α-MoSi2 (001) surface (space group No. 139), d_slab = 11.7 Å | GGA-PBEsol | DOS within ~0.2 eV of EF 0.349 states/eV per atom
CaCoNiAs2 (space group I-4m2), (100) surface, 8.0 Å film | GGA-PBEsol (remark: doubtful) | net magnetic moment μ 0.04 μ_B/atom
monoclinic GeBiTe2 (110) surface (space group No. 10), d_slab = 12.3 Å | GGA-PBEsol | vacuum work function 4.14 eV
cubic SnPb3S4 (space group No. 221) | GGA-PBEsol (remark: doubtful: the cell and its end members may not have kept one structure) | mixing energy relative to PbS and SnS in the Fm-3m structure 5.809 meV per atom
monoclinic NbSnS3Se (space group No. 8), isolated sheet, 2L | r2SCAN+SOC | calculated E_gap 0.00 eV
GaS, neutral gallium-on-sulfur antisite defect in a sheet, simulation box of 36 atoms | HSE (remark: doubtful) | conduction band minimum below the vacuum level 4.97 eV
TiNbC2 (space group R-3m), (10-10) surface, 5.4 Å film | r2SCAN+rVV10 | DOS within ~0.2 eV of EF 0.605 states/eV per atom
hexagonal K2HgAs (10-10) surface (space group No. 194), d_slab = 4.5 Å | GGA-PBEsol | E_surf 0.15 J/m2
tetragonal TaO2F (space group No. 131) | SevenNet-0 (machine-learned potential) | V/N 15.4 Å³/atom
monoclinic CdZnSb3I (010) surface (space group No. 9), d_slab = 10.0 Å | GGA-PBE (remark: doubtful: it includes the strain energy of another functional's geometry) | E_surf 0.51 J/m2
trigonal Co2NiSi6 (space group No. 164), germanium replacing silicon (next to 4 Co), 1/24 substitution | GGA-PBEsol | substitution energy 0.75 eV
orthorhombic TaVSi4 (space group No. 22) | GGA-PBEsol | V/N 13.5 Å³/atom
cubic C (space group No. 227), substitutional antimony impurity, 1/54 substitution | r²SCAN | calculated largest energy gap near the Fermi level 3.738 eV | calculated energy of the lowest unoccupied state relative to the highest occupied state 0.000 eV [experiment: undoped C (diamond, Fd-3m): band gap = 5.6 eV (300 K)]
monoclinic Si2CO6 (space group No. 5), nitrogen replacing oxygen (site 1 of 3), 4.17% N substitution | DFT-LDA | lattice constant a 7.503 Å | b 4.822 Å | cell length c 5.031 Å | average nearest-neighbor distance at the doped site 1.393 Å | change in average atomic volume 0.579 %
monoclinic ordered AlAs0.6Sb0.4 (space group No. 8) | PBE+D3(BJ) (remark: doubtful: it includes the strain energy of another functional's geometry) | formation energy from the elements -0.26 eV/atom
tetragonal KCoO2 (space group No. 82), neutral vacancy on the oxygen sublattice, simulation box of 32 atoms | GGA-PBE | total spin moment ms of the cell 0.070 μ_B | largest atomic spin magnetic moment 2.214 μ_B